Within RPBE//rev-vdW-DF2, the reaction Pt(CH3)3(Cp)* → Pt(cyclo[CCHCHCHCH])(CH3)3* + H* on Si-terminated PtSi(011) (axes b < a < c) precovered with 15.8 Si per nm² (surface cell area 1.58 nm²) (remark: the search may have missed a lower arrangement of the layer; the barrier may be far too high, as the top wasn't joined to the reactant; no saddle, as the path falls straight to the products) is found to have a barrier along the proposed path, relative to the gas-phase reactant of 1.25 eV.
Within optB88-vdW//rev-vdW-DF2, Mo(C6H6)2* → Mo(C6H6)* + C6H6* on Mo(321) precovered with 10.8 H atoms/nm² (surface cell area 1.67 nm²) (remark: the same calculation in rev-vdW-DF2 missed its lab check on clean surfaces' barriers; no saddle, and the path may rise further) is found to have a barrier along the proposed path, relative to the gas-phase reactant of -2.52 eV.
Within rev-vdW-DF2, the surface reaction TiBr4* → TiBr3* + Br* on the silicon-terminated (111) face of C54-phase TiSi2 at an initial N(CH3)2 coverage of 3.7 per nm² (surface cell area 1.36 nm²) (remark: this method missed its lab check on clean surfaces' barriers; the surface itself rearranges; the layer rearranges into a higher form than its reference, and a lower one may exist; the barrier may be far too high, as the top wasn't joined to the reactant; no saddle, as the path falls straight to the products) is found to have a barrier along the proposed path, relative to the gas-phase reactant of 0.53 eV.
the reaction Al(CH3)2Cl* → Al(CH3)Cl* + CH3* on Al-terminated γ-TiAl(110) precovered with 3.7 CH3CH(CH3)O per nm² (1.37 nm² cell) was studied in r²SCAN+rVV10//rev-vdW-DF2 (remark: the same calculation in rev-vdW-DF2 missed its lab check on clean surfaces' barriers; the layer rearranges into a higher form than its reference, and a lower one may exist; the search may have missed a lower arrangement of the layer; any barrier to entering the layer is left out; no saddle, as the path falls straight to the products; the slab's lower magnetic state isn't used), where its barrier along the proposed path, relative to the gas-phase reactant equals -0.48 eV.
Ir(CH2CHCH2)3* dissociation to Ir(CH2CHCH2)2(CH2CHCH)* + H* on NH/Ir(111) with 3.7 NH species/nm² (surface cell area 1.61 nm²) was studied in optB88-vdW//rev-vdW-DF2 (remark: the same calculation in rev-vdW-DF2 missed its lab check on clean surfaces' barriers; counts from the reactant's rearranged layer; the top may be too high, as its layer is in a higher form than the reactant's; the search may have missed a lower arrangement of the layer; the barrier may be far too high, as the top wasn't joined to the reactant; the barrier may be too low, as DFT didn't follow the whole path; any barrier to entering the layer is left out; no saddle, as the path falls straight to the products), where its barrier along the proposed path, relative to the gas-phase reactant equals 0.00 eV.
the reaction Ru(EtCp)(dmpd)* → Ru(dmpd)* + (EtCp)* on Ru(10-15) precovered with 5.9 CO per nm² (1.69 nm² cell, dmpd: 2,4-dimethylpentadienyl) was studied in optB88-vdW//rev-vdW-DF2 (remark: the same calculation in rev-vdW-DF2 missed its lab check on clean surfaces' barriers; any barrier to entering the layer is left out; no saddle was found on the path), where its barrier along the proposed path, relative to the gas-phase reactant equals -3.64 eV.
the reaction Zn(Me-amd)(C2H5)* → Zn(C2H5)* + Me-amd* on Co(0001) (Me-amd: N,N'-dimethylacetamidinate) was studied in RPBE//rev-vdW-DF2 (remark: no saddle, as the path falls straight to the products; a reactant or product has no intact minimum), where its barrier along the proposed path, relative to the gas-phase reactant equals 0.27 eV.